Simulation summary

vacuum-separated Hf0.5Zr0.5O2 (101) slab containing 6 cation planes and constructed from the tetragonal structure (space group P42/nmc), indexed on a 3.6 × 3.6 × 5.2 Å cell, Hf and Zr in alternate planes, with 2 H2O taken up on each face per 45 Å² cell by r2SCAN+rVV10 (remark: not checked against measurements; sensitive to the arrangement of H) => ⟨dM–O⟩ for μ_3-O at the lower-E_vac surface 2.14 Å, avg. O Bader charge (bound to 3 cations, lower-E_vac face) -1.32 e, ⟨dM–O⟩ for μ_4-O at the lower-E_vac surface 2.25 Å, avg. O Bader charge (bound to 4 cations, lower-E_vac face) -1.35 e, average bond length of OH bonded to 1 cation on the surface with the lower vacuum level 2.00 Å, average Bader charge q(OH) at sites with 1 nearest-neighbour cation on the face of lower vacuum level -0.65 e
(111) slab in vacuum with 5 cation layers cleaved from bulk cubic ZrO2 (space group P-43m), at -3% biaxial strain, bare, held to its symmetry by r2SCAN+rVV10 (remark: not checked against measurements; keeps its phase only while its symmetry is held) => mean d(M–O_3c) at the P⁻ surface 2.19 Å, average Bader charge of O bonded to 3 cations at the negative polar face -1.34 e, mean d(M–O_4c) at the P⁻ surface 2.19 Å, average Bader charge of O bonded to 4 cations at the negative polar face -1.35 e
vacuum-separated HfO2 (101) slab containing 5 cation planes and constructed from the tetragonal structure (space group P42/nmc), indexed on a 3.6 × 3.6 × 5.2 Å cell, at -3% biaxial strain, bare by r2SCAN+rVV10 (remark: not checked against measurements) => mean cation–O bond length for 3-coordinate O at the surface 2.18 Å, mean Bader charge qB of μ_3-O at the surface -1.34 e, mean cation–O bond length for 4-coordinate O at the surface 2.17 Å, mean Bader charge qB of μ_4-O at the surface -1.34 e